Relaxed structures from a DFT study of interstitial H at the 1/2⟨110⟩ edge dislocation in Pd (Fm-3m)

They can include metastable forms and reference structures, such as a clean host or a free molecule. Learned potentials proposed many of the starting structures, and made any amorphous part.

The defect in the dipole's cell (HPd744), relaxed in PBEsol with the first 502 atoms held:
745
Lattice="42.7653 0 0 0.0709 26.8455 2.3746 0 0 9.4982" pbc="T T T"
Pd 19.952 1.072 0.744
Pd 17.099 1.223 0.717
Pd 42.672 1.163 0.729
Pd 2.759 1.301 0.702
Pd 5.615 1.403 0.681
Pd 8.49 1.445 0.675
Pd 11.375 1.429 0.677
Pd 14.242 1.353 0.69
Pd 28.56 7.422 0.691
Pd 31.296 7.415 0.692
Pd 34.032 7.45 0.688
Pd 25.825 7.469 0.686
Pd 36.768 7.527 0.678
Pd 23.094 7.56 0.677
Pd 17.703 7.836 0.699
Pd 2.09 7.926 0.721
Pd 25.638 0.809 0.789
Pd 22.799 0.926 0.769
Pd 15.075 7.994 0.783
Pd 4.701 8.055 0.832
Pd 12.482 8.064 0.921
Pd 9.889 8.043 1.013
Pd 7.291 8.064 0.969
Pd 1.243 3.424 1.444
Pd 15.761 3.484 1.424
Pd 4.111 3.552 1.403
Pd 7.01 3.616 1.367
Pd 9.948 3.619 1.358
Pd 12.875 3.589 1.381
Pd 27.099 2.981 1.532
Pd 24.288 3.066 1.517
Pd 21.464 3.19 1.493
Pd 18.623 3.336 1.463
Pd 41.16 3.28 1.475
Pd 27.237 9.691 1.487
Pd 29.941 9.666 1.484
Pd 24.538 9.759 1.493
Pd 38.043 9.832 1.492
Pd 21.853 9.876 1.502
Pd 19.187 10.027 1.525
Pd 40.721 9.968 1.505
Pd 0.616 10.122 1.538
Pd 16.535 10.191 1.566
Pd 3.267 10.27 1.586
Pd 5.924 10.349 1.65
Pd 13.882 10.313 1.624
Pd 22.004 16.691 1.582
Pd 19.348 16.853 1.617
Pd 16.674 16.993 1.633
Pd 3.171 17.056 1.639
Pd 5.872 17.128 1.643
Pd 11.281 17.143 1.644
Pd 13.982 17.092 1.639
Pd 8.577 17.154 1.645
Pd 11.226 10.348 1.686
Pd 8.577 10.352 1.699
Pd 8.475 5.786 1.98
Pd 11.438 5.781 2
Pd 14.426 5.729 2.107
Pd 5.493 5.775 2.059
Pd 39.642 5.413 2.242
Pd 20.17 5.457 2.229
Pd 42.453 5.544 2.21
Pd 17.334 5.599 2.187
Pd 2.546 5.68 2.16
Pd 25.754 5.236 2.28
Pd 28.529 5.183 2.29
Pd 31.3 5.176 2.292
Pd 34.073 5.216 2.284
Pd 22.97 5.331 2.259
Pd 36.852 5.298 2.267
Pd 25.925 11.978 2.299
Pd 23.247 12.076 2.317
Pd 20.579 12.222 2.337
Pd 41.996 12.32 2.348
Pd 4.317 26.004 2.342
Pd 12.827 26.043 2.337
Pd 7.152 26.075 2.332
Pd 9.99 26.089 2.332
Pd 17.918 12.384 2.362
Pd 1.894 12.47 2.375
Pd 15.253 12.525 2.39
Pd 4.564 12.58 2.404
Pd 7.238 12.622 2.434
Pd 9.909 12.623 2.443
Pd 12.581 12.602 2.422
Pd 23.479 18.884 2.389
Pd 20.831 19.043 2.447
Pd 4.473 19.346 2.444
Pd 15.414 19.299 2.449
Pd 7.209 19.397 2.438
Pd 9.945 19.406 2.438
Pd 12.681 19.374 2.441
Pd 24.215 25.512 2.43
Pd 21.361 25.654 2.402
Pd 18.509 25.806 2.376
Pd 1.48 25.888 2.362
Pd 15.665 25.943 2.352
Pd 18.136 19.185 2.457
Pd 9.933 1.444 3.05
Pd 21.734 7.62 3.048
Pd 38.132 7.58 3.047
Pd 40.849 7.706 3.042
Pd 21.376 0.997 3.132
Pd 18.526 1.148 3.105
Pd 1.333 1.235 3.09
Pd 15.671 1.293 3.078
Pd 4.186 1.359 3.065
Pd 7.05 1.432 3.051
Pd 12.811 1.399 3.056
Pd 27.192 7.44 3.064
Pd 29.928 7.414 3.066
Pd 32.664 7.428 3.065
Pd 24.458 7.51 3.056
Pd 35.4 7.484 3.058
Pd 0.767 7.849 3.065
Pd 19.036 7.759 3.056
Pd 16.382 7.917 3.107
Pd 3.401 8 3.143
Pd 24.613 14.282 3.111
Pd 21.947 14.417 3.14
Pd 24.219 0.863 3.154
Pd 13.777 8.047 3.224
Pd 19.286 14.579 3.166
Pd 16.62 14.729 3.186
Pd 3.207 14.797 3.197
Pd 13.942 14.833 3.203
Pd 5.89 14.87 3.212
Pd 8.575 14.893 3.223
Pd 11.259 14.882 3.219
Pd 3.027 21.535 3.233
Pd 16.91 21.475 3.249
Pd 5.805 21.612 3.218
Pd 8.577 21.646 3.212
Pd 11.348 21.633 3.215
Pd 14.124 21.575 3.226
Pd 5.997 8.076 3.279
Pd 22.554 21.204 3.323
Pd 19.713 21.346 3.279
Pd 8.589 8.047 3.383
Pd 11.187 8.053 3.356
Pd 8.476 3.621 3.733
Pd 11.417 3.611 3.74
Pd 17.194 3.412 3.819
Pd 42.581 3.352 3.835
Pd 2.674 3.493 3.799
Pd 14.322 3.546 3.776
Pd 5.555 3.595 3.758
Pd 25.695 3.018 3.901
Pd 28.502 2.957 3.91
Pd 22.878 3.124 3.88
Pd 39.743 3.211 3.863
Pd 20.046 3.261 3.853
Pd 25.887 9.719 3.865
Pd 28.589 9.673 3.86
Pd 31.293 9.667 3.858
Pd 23.193 9.812 3.871
Pd 20.518 9.949 3.886
Pd 39.384 9.897 3.871
Pd 42.053 10.044 3.894
Pd 17.86 10.109 3.918
Pd 1.941 10.2 3.935
Pd 23.329 16.611 3.933
Pd 4.595 10.321 3.991
Pd 12.553 10.34 4.032
Pd 15.209 10.262 3.968
Pd 20.678 16.774 3.976
Pd 18.014 16.927 4.001
Pd 15.33 17.049 4.011
Pd 4.52 17.098 4.015
Pd 7.224 17.146 4.019
Pd 12.632 17.124 4.016
Pd 9.929 17.153 4.02
Pd 21.264 23.466 4.046
Pd 18.42 23.614 4.015
Pd 15.594 23.741 3.99
Pd 4.367 23.796 3.978
Pd 12.782 23.831 3.973
Pd 7.174 23.86 3.968
Pd 9.977 23.872 3.967
Pd 9.901 10.349 4.076
Pd 7.252 10.355 4.055
Pd 6.989 5.788 4.382
Pd 9.954 5.783 4.352
Pd 12.933 5.767 4.423
Pd 4.006 5.738 4.491
Pd 15.892 5.67 4.529
Pd 24.363 5.279 4.645
Pd 21.572 5.391 4.62
Pd 38.245 5.352 4.63
Pd 18.758 5.527 4.585
Pd 41.043 5.477 4.601
Pd 1.108 5.613 4.563
Pd 27.142 5.204 4.661
Pd 29.914 5.174 4.666
Pd 32.686 5.19 4.664
Pd 35.461 5.252 4.652
Pd 24.585 12.019 4.683
Pd 27.267 11.95 4.665
Pd 21.912 12.145 4.7
Pd 19.249 12.303 4.723
Pd 0.562 12.397 4.736
Pd 17.086 25.878 4.738
Pd 2.899 25.951 4.726
Pd 5.735 26.046 4.71
Pd 14.246 25.999 4.718
Pd 8.571 26.089 4.706
Pd 11.409 26.073 4.708
Pd 3.228 12.533 4.763
Pd 16.587 12.46 4.75
Pd 5.901 12.609 4.794
Pd 8.574 12.625 4.817
Pd 11.244 12.617 4.81
Pd 13.917 12.572 4.78
Pd 22.162 18.965 4.8
Pd 19.489 19.117 4.83
Pd 16.778 19.246 4.829
Pd 3.105 19.305 4.824
Pd 14.048 19.342 4.819
Pd 5.841 19.377 4.815
Pd 8.577 19.406 4.812
Pd 11.313 19.395 4.813
Pd 22.787 25.58 4.791
Pd 19.934 25.73 4.764
Pd 5.615 1.403 5.43
Pd 8.49 1.445 5.424
Pd 11.375 1.429 5.426
Pd 14.242 1.353 5.44
Pd 28.56 7.422 5.44
Pd 31.296 7.415 5.441
Pd 34.032 7.45 5.437
Pd 25.825 7.469 5.435
Pd 36.768 7.527 5.427
Pd 23.094 7.56 5.426
Pd 39.493 7.641 5.417
Pd 20.381 7.686 5.423
Pd 17.703 7.836 5.448
Pd 42.196 7.776 5.423
Pd 25.638 0.809 5.538
Pd 22.799 0.926 5.518
Pd 19.952 1.072 5.493
Pd 17.099 1.223 5.466
Pd 42.672 1.163 5.478
Pd 2.759 1.301 5.452
Pd 2.09 7.926 5.47
Pd 15.075 7.994 5.532
Pd 23.279 14.343 5.501
Pd 20.617 14.498 5.528
Pd 4.701 8.055 5.581
Pd 1.869 14.739 5.564
Pd 17.954 14.658 5.551
Pd 4.548 14.841 5.579
Pd 15.282 14.788 5.569
Pd 7.233 14.886 5.593
Pd 9.917 14.891 5.597
Pd 12.601 14.864 5.586
Pd 18.308 21.413 5.638
Pd 15.515 21.529 5.611
Pd 4.417 21.579 5.599
Pd 7.191 21.635 5.588
Pd 9.963 21.645 5.587
Pd 12.735 21.609 5.594
Pd 7.291 8.064 5.718
Pd 12.482 8.064 5.67
Pd 21.126 21.276 5.673
Pd 9.889 8.043 5.763
Pd 7.01 3.616 6.116
Pd 9.948 3.619 6.107
Pd 12.875 3.589 6.13
Pd 21.464 3.19 6.242
Pd 18.623 3.336 6.212
Pd 41.16 3.28 6.225
Pd 1.243 3.424 6.193
Pd 15.761 3.484 6.173
Pd 4.111 3.552 6.153
Pd 27.237 9.691 6.236
Pd 29.941 9.666 6.233
Pd 24.538 9.759 6.242
Pd 38.043 9.832 6.241
Pd 27.099 2.981 6.281
Pd 24.288 3.066 6.266
Pd 21.853 9.876 6.251
Pd 19.187 10.027 6.274
Pd 40.721 9.968 6.254
Pd 0.616 10.122 6.287
Pd 16.535 10.191 6.316
Pd 3.267 10.27 6.336
Pd 22.004 16.691 6.331
Pd 5.771 23.834 6.346
Pd 8.575 23.873 6.341
Pd 11.379 23.858 6.343
Pd 5.924 10.349 6.399
Pd 11.226 10.348 6.435
Pd 13.882 10.313 6.373
Pd 8.577 10.352 6.448
Pd 19.348 16.853 6.366
Pd 16.674 16.993 6.382
Pd 3.171 17.056 6.388
Pd 5.872 17.128 6.392
Pd 11.281 17.143 6.393
Pd 13.982 17.092 6.388
Pd 8.577 17.154 6.395
Pd 22.693 23.391 6.439
Pd 19.839 23.541 6.404
Pd 2.961 23.748 6.362
Pd 17.005 23.681 6.376
Pd 14.187 23.792 6.355
Pd 8.475 5.786 6.729
Pd 11.438 5.781 6.749
Pd 5.493 5.775 6.808
Pd 17.334 5.599 6.937
Pd 2.546 5.68 6.909
Pd 14.426 5.729 6.856
Pd 25.754 5.236 7.029
Pd 28.529 5.183 7.039
Pd 31.3 5.176 7.041
Pd 34.073 5.216 7.034
Pd 22.97 5.331 7.008
Pd 36.852 5.298 7.016
Pd 39.642 5.413 6.991
Pd 20.17 5.457 6.978
Pd 42.453 5.544 6.959
Pd 25.925 11.978 7.048
Pd 23.247 12.076 7.066
Pd 20.579 12.222 7.086
Pd 41.996 12.32 7.097
Pd 17.918 12.384 7.111
Pd 1.894 12.47 7.124
Pd 15.253 12.525 7.139
Pd 23.479 18.884 7.138
Pd 18.509 25.806 7.125
Pd 1.48 25.888 7.111
Pd 15.665 25.943 7.102
Pd 4.317 26.004 7.091
Pd 12.827 26.043 7.086
Pd 7.152 26.075 7.082
Pd 9.99 26.089 7.081
Pd 4.564 12.58 7.153
Pd 7.238 12.622 7.183
Pd 9.909 12.623 7.192
Pd 12.581 12.602 7.171
Pd 20.831 19.043 7.196
Pd 18.136 19.185 7.206
Pd 4.473 19.346 7.193
Pd 15.414 19.299 7.198
Pd 7.209 19.397 7.187
Pd 9.945 19.406 7.187
Pd 12.681 19.374 7.19
Pd 24.215 25.512 7.179
Pd 21.361 25.654 7.152
Pd 1.333 1.235 7.839
Pd 15.671 1.293 7.827
Pd 4.186 1.359 7.814
Pd 7.05 1.432 7.799
Pd 9.933 1.444 7.799
Pd 12.811 1.399 7.805
Pd 27.192 7.44 7.813
Pd 29.928 7.414 7.815
Pd 32.664 7.428 7.814
Pd 24.458 7.51 7.805
Pd 35.4 7.484 7.807
Pd 21.734 7.62 7.797
Pd 38.132 7.58 7.796
Pd 40.849 7.706 7.791
Pd 0.767 7.849 7.814
Pd 19.036 7.759 7.804
Pd 24.219 0.863 7.903
Pd 21.376 0.997 7.88
Pd 18.526 1.148 7.854
Pd 16.382 7.917 7.856
Pd 3.401 8 7.892
Pd 24.613 14.282 7.861
Pd 21.947 14.417 7.889
Pd 19.286 14.579 7.915
Pd 16.62 14.729 7.935
Pd 3.207 14.797 7.946
Pd 13.777 8.047 7.973
Pd 5.997 8.076 8.028
Pd 13.942 14.833 7.953
Pd 5.89 14.87 7.961
Pd 8.575 14.893 7.972
Pd 11.259 14.883 7.968
Pd 19.713 21.346 8.029
Pd 3.027 21.535 7.982
Pd 16.91 21.475 7.998
Pd 5.805 21.612 7.967
Pd 8.577 21.646 7.961
Pd 11.348 21.633 7.964
Pd 14.124 21.575 7.975
Pd 8.589 8.047 8.132
Pd 11.187 8.053 8.105
Pd 22.554 21.204 8.073
Pd 2.674 3.493 8.548
Pd 14.322 3.546 8.525
Pd 5.555 3.595 8.507
Pd 8.476 3.621 8.482
Pd 11.417 3.611 8.489
Pd 22.878 3.124 8.629
Pd 39.743 3.211 8.612
Pd 20.046 3.261 8.602
Pd 17.194 3.412 8.568
Pd 42.581 3.352 8.584
Pd 25.887 9.719 8.614
Pd 28.589 9.673 8.609
Pd 31.293 9.667 8.607
Pd 23.193 9.812 8.62
Pd 20.518 9.949 8.635
Pd 39.384 9.897 8.62
Pd 42.053 10.044 8.642
Pd 25.695 3.018 8.65
Pd 28.502 2.957 8.659
Pd 17.86 10.109 8.667
Pd 1.941 10.2 8.684
Pd 4.595 10.321 8.74
Pd 15.209 10.262 8.717
Pd 23.329 16.611 8.682
Pd 20.678 16.774 8.725
Pd 18.014 16.927 8.75
Pd 15.594 23.741 8.739
Pd 4.367 23.796 8.727
Pd 12.782 23.831 8.722
Pd 7.174 23.86 8.717
Pd 9.977 23.872 8.716
Pd 9.901 10.349 8.825
Pd 12.553 10.34 8.781
Pd 7.252 10.355 8.804
Pd 15.33 17.049 8.76
Pd 4.52 17.098 8.764
Pd 7.224 17.146 8.768
Pd 12.632 17.124 8.765
Pd 9.929 17.153 8.769
Pd 21.264 23.466 8.795
Pd 18.42 23.614 8.764
Pd 6.989 5.788 9.131
Pd 9.954 5.783 9.101
Pd 4.006 5.738 9.24
Pd 12.933 5.767 9.172
Pd 18.758 5.527 9.334
Pd 1.108 5.613 9.312
Pd 15.892 5.67 9.278
Pd 27.142 5.204 9.41
Pd 29.914 5.174 9.415
Pd 32.686 5.19 9.413
Pd 24.363 5.279 9.394
Pd 35.461 5.252 9.401
Pd 21.572 5.391 9.368
Pd 38.245 5.352 9.379
Pd 41.043 5.477 9.35
Pd 24.585 12.02 9.431
Pd 27.267 11.95 9.414
Pd 21.912 12.145 9.449
Pd 19.249 12.303 9.472
Pd 0.562 12.397 9.485
Pd 3.228 12.533 9.512
Pd 16.587 12.46 9.499
Pd 5.901 12.609 9.543
Pd 13.917 12.572 9.529
Pd 22.162 18.965 9.549
Pd 22.787 25.58 9.54
Pd 19.934 25.73 9.513
Pd 17.086 25.878 9.487
Pd 2.899 25.951 9.474
Pd 5.735 26.046 9.459
Pd 14.246 25.999 9.467
Pd 8.571 26.089 9.455
Pd 11.409 26.073 9.457
Pd 8.574 12.625 9.566
Pd 11.244 12.617 9.559
Pd 19.489 19.117 9.579
Pd 16.778 19.246 9.578
Pd 3.105 19.305 9.573
Pd 14.048 19.342 9.568
Pd 5.841 19.377 9.564
Pd 8.577 19.406 9.561
Pd 11.313 19.395 9.562
Pd 39.493 7.641 10.166
Pd 20.381 7.686 10.172
Pd 42.196 7.776 10.172
Pd 23.279 14.343 10.25
Pd 20.617 14.498 10.277
Pd 1.869 14.739 10.313
Pd 17.954 14.658 10.3
Pd 4.548 14.841 10.328
Pd 15.282 14.788 10.318
Pd 7.233 14.886 10.342
Pd 9.917 14.891 10.346
Pd 12.601 14.864 10.335
Pd 4.417 21.579 10.348
Pd 7.191 21.635 10.337
Pd 9.963 21.645 10.336
Pd 12.735 21.609 10.343
Pd 21.126 21.276 10.422
Pd 18.308 21.413 10.386
Pd 15.515 21.529 10.36
Pd 2.961 23.748 11.111
Pd 17.005 23.681 11.125
Pd 5.771 23.834 11.095
Pd 14.187 23.792 11.104
Pd 8.575 23.873 11.09
Pd 11.379 23.858 11.092
Pd 22.693 23.391 11.188
Pd 19.839 23.541 11.153
Pd 39.827 1.021 0.748
Pd 28.473 0.745 0.793
Pd 31.314 0.735 0.787
Pd 34.149 0.785 0.777
Pd 36.984 0.887 0.763
Pd 29.905 2.947 1.535
Pd 32.707 2.966 1.53
Pd 35.514 3.036 1.517
Pd 38.33 3.146 1.498
Pd 32.646 9.677 1.484
Pd 35.35 9.731 1.486
Pd 24.655 16.543 1.529
Pd 27.311 16.475 1.459
Pd 35.271 16.5 1.508
Pd 37.922 16.641 1.559
Pd 40.577 16.796 1.602
Pd 0.483 16.939 1.628
Pd 28.668 18.768 2.128
Pd 31.264 18.767 2.113
Pd 33.856 18.735 2.233
Pd 28.609 11.934 2.282
Pd 31.293 11.927 2.277
Pd 33.978 11.955 2.288
Pd 36.661 12.036 2.302
Pd 39.333 12.167 2.32
Pd 26.08 18.764 2.261
Pd 36.461 18.834 2.362
Pd 39.101 18.992 2.427
Pd 27.074 25.414 2.444
Pd 29.947 25.383 2.444
Pd 32.836 25.395 2.43
Pd 35.701 25.477 2.412
Pd 38.56 25.611 2.397
Pd 41.405 25.749 2.379
Pd 41.789 19.13 2.45
Pd 1.741 19.253 2.451
Pd 35.566 0.83 3.145
Pd 38.404 0.95 3.129
Pd 41.249 1.091 3.114
Pd 27.286 14.212 3.075
Pd 29.957 14.195 3.052
Pd 32.628 14.198 3.063
Pd 35.303 14.247 3.094
Pd 37.971 14.368 3.121
Pd 29.895 0.73 3.164
Pd 27.056 0.77 3.167
Pd 32.732 0.751 3.157
Pd 40.634 14.52 3.151
Pd 0.533 14.67 3.179
Pd 37.367 21.16 3.313
Pd 40.206 21.294 3.273
Pd 0.242 21.422 3.251
Pd 25.468 21.078 3.403
Pd 34.416 21.052 3.404
Pd 28.449 21.038 3.498
Pd 31.394 21.034 3.513
Pd 28.637 16.47 3.804
Pd 31.286 16.465 3.794
Pd 33.941 16.473 3.849
Pd 31.306 2.949 3.907
Pd 34.11 2.995 3.898
Pd 36.92 3.087 3.882
Pd 33.998 9.698 3.859
Pd 36.698 9.776 3.863
Pd 25.983 16.497 3.869
Pd 36.597 16.566 3.91
Pd 39.248 16.719 3.957
Pd 41.91 16.869 3.992
Pd 1.825 17.002 4.009
Pd 38.652 23.419 4.038
Pd 41.494 23.559 4.016
Pd 1.554 23.69 3.996
Pd 27.012 23.225 4.12
Pd 29.937 23.205 4.133
Pd 32.881 23.203 4.101
Pd 24.127 23.32 4.084
Pd 35.781 23.283 4.061
Pd 32.561 18.749 4.531
Pd 29.966 18.776 4.476
Pd 27.374 18.755 4.561
Pd 29.95 11.927 4.652
Pd 32.635 11.936 4.656
Pd 35.321 11.988 4.67
Pd 37.998 12.097 4.685
Pd 40.666 12.243 4.707
Pd 24.783 18.81 4.706
Pd 35.154 18.776 4.671
Pd 42.826 25.82 4.746
Pd 37.773 18.917 4.774
Pd 40.44 19.062 4.817
Pd 0.38 19.194 4.827
Pd 28.51 25.389 4.821
Pd 31.4 25.376 4.81
Pd 34.27 25.429 4.793
Pd 25.643 25.456 4.814
Pd 37.127 25.537 4.777
Pd 39.981 25.677 4.763
Pd 28.621 14.2 5.435
Pd 31.291 14.193 5.428
Pd 28.477 0.742 5.54
Pd 31.314 0.733 5.535
Pd 34.149 0.785 5.527
Pd 36.984 0.888 5.512
Pd 39.825 1.019 5.496
Pd 25.949 14.238 5.467
Pd 33.966 14.215 5.452
Pd 36.639 14.301 5.482
Pd 39.303 14.443 5.511
Pd 41.966 14.596 5.54
Pd 41.61 21.359 5.635
Pd 1.636 21.481 5.616
Pd 23.997 21.134 5.73
Pd 35.913 21.099 5.708
Pd 38.794 21.227 5.661
Pd 26.959 21.047 5.832
Pd 32.907 21.034 5.828
Pd 29.926 21.037 5.889
Pd 38.33 3.147 6.247
Pd 32.646 9.677 6.232
Pd 35.35 9.731 6.235
Pd 27.31 16.474 6.208
Pd 29.961 16.468 6.164
Pd 32.61 16.46 6.19
Pd 29.904 2.947 6.283
Pd 32.707 2.966 6.278
Pd 35.514 3.037 6.266
Pd 24.654 16.543 6.278
Pd 35.27 16.509 6.255
Pd 37.922 16.641 6.31
Pd 40.577 16.796 6.351
Pd 0.483 16.938 6.377
Pd 37.217 23.348 6.422
Pd 40.074 23.488 6.401
Pd 0.143 23.626 6.381
Pd 28.472 23.208 6.505
Pd 31.418 23.198 6.494
Pd 34.338 23.24 6.451
Pd 25.565 23.262 6.478
Pd 28.669 18.767 6.878
Pd 31.266 18.767 6.859
Pd 28.608 11.934 7.031
Pd 31.292 11.926 7.026
Pd 33.978 11.954 7.036
Pd 33.854 18.737 6.968
Pd 26.08 18.764 7.009
Pd 36.661 12.036 7.051
Pd 39.334 12.166 7.069
Pd 36.457 18.843 7.102
Pd 38.553 25.605 7.144
Pd 41.403 25.748 7.128
Pd 39.1 18.991 7.175
Pd 41.789 19.129 7.199
Pd 1.742 19.252 7.2
Pd 27.076 25.413 7.194
Pd 29.958 25.374 7.189
Pd 32.839 25.394 7.179
Pd 35.7 25.479 7.161
Pd 27.285 14.212 7.824
Pd 29.956 14.194 7.801
Pd 32.627 14.194 7.811
Pd 35.304 14.246 7.841
Pd 29.894 0.732 7.913
Pd 27.057 0.769 7.915
Pd 32.731 0.752 7.906
Pd 35.566 0.831 7.894
Pd 38.405 0.952 7.879
Pd 41.249 1.091 7.862
Pd 37.974 14.365 7.869
Pd 40.634 14.52 7.901
Pd 0.534 14.67 7.928
Pd 37.372 21.161 8.048
Pd 40.207 21.293 8.022
Pd 0.243 21.422 7.999
Pd 34.436 21.068 8.099
Pd 28.449 21.037 8.246
Pd 31.409 21.033 8.239
Pd 25.468 21.078 8.152
Pd 31.285 16.461 8.542
Pd 34.11 2.995 8.648
Pd 36.92 3.088 8.632
Pd 33.998 9.698 8.609
Pd 36.698 9.775 8.612
Pd 25.982 16.497 8.618
Pd 28.637 16.47 8.553
Pd 33.939 16.464 8.595
Pd 31.306 2.95 8.656
Pd 36.598 16.563 8.657
Pd 39.249 16.719 8.706
Pd 41.911 16.869 8.741
Pd 1.554 23.69 8.745
Pd 1.825 17.002 8.758
Pd 24.127 23.32 8.833
Pd 35.788 23.295 8.815
Pd 38.65 23.418 8.785
Pd 41.494 23.558 8.765
Pd 27.013 23.224 8.869
Pd 29.944 23.2 8.878
Pd 32.879 23.209 8.856
Pd 29.965 18.777 9.224
Pd 32.555 18.738 9.277
Pd 27.374 18.755 9.31
Pd 29.951 11.927 9.401
Pd 32.635 11.935 9.405
Pd 35.321 11.987 9.418
Pd 37.999 12.096 9.434
Pd 35.16 18.75 9.419
Pd 40.666 12.242 9.457
Pd 24.783 18.81 9.455
Pd 37.777 18.917 9.522
Pd 34.27 25.428 9.548
Pd 37.131 25.542 9.529
Pd 39.98 25.677 9.51
Pd 42.826 25.82 9.494
Pd 40.442 19.062 9.566
Pd 0.38 19.193 9.576
Pd 28.514 25.386 9.567
Pd 31.397 25.379 9.561
Pd 25.644 25.455 9.563
H 34.372 20.48 9.819
Pd 25.949 14.238 10.217
Pd 28.622 14.2 10.184
Pd 31.292 14.192 10.177
Pd 33.966 14.212 10.201
Pd 36.639 14.298 10.23
Pd 39.303 14.442 10.26
Pd 41.966 14.596 10.29
Pd 38.799 21.228 10.41
Pd 41.613 21.359 10.385
Pd 1.637 21.481 10.365
Pd 23.997 21.134 10.479
Pd 35.96 21.109 10.476
Pd 26.957 21.047 10.581
Pd 29.924 21.038 10.634
Pd 32.84 21.034 10.616
Pd 29.962 16.469 10.913
Pd 32.612 16.46 10.939
Pd 40.077 23.49 11.149
Pd 0.143 23.626 11.13
Pd 34.335 23.234 11.208
Pd 25.565 23.262 11.227
Pd 37.229 23.359 11.178
Pd 28.47 23.209 11.253
Pd 31.399 23.213 11.252
